First-principles data

HSE06 hybrid DFT predicts that NiCuIn4 (space group P4/mmm) (on the lattice of NiAgIn4) has an electronic DOS in a window of about ±0.2 eV centered on the Fermi energy of 0.317 states/eV per atom. PBEsol+D3(BJ) predicts that Ba2Cu2In (space group Immm) has an electronic DOS in a window of about ±0.2 eV centered on the Fermi energy of 0.652 states/eV per atom. TM predicts that MgLaPd2Ga (space group I-4m2) has an electronic DOS in a window of about ±0.2 eV centered on the Fermi energy of 0.577 states/eV per atom. DFT (PBEsol) gives BaGaSrZn (space group R3m) an electronic DOS in a window of about ±0.2 eV centered on the Fermi energy of 1.086 states/eV per atom, a mean Fermi speed of 2.252 10⁵ m/s, a direction-averaged Drude plasma frequency of 2.581 eV, a Drude ħω_p (ab-plane component) of 2.877 eV, an unscreened plasma frequency along c of 1.853 eV and a ρ × λ (directional average) of 20.83 10⁻¹⁶ Ω m².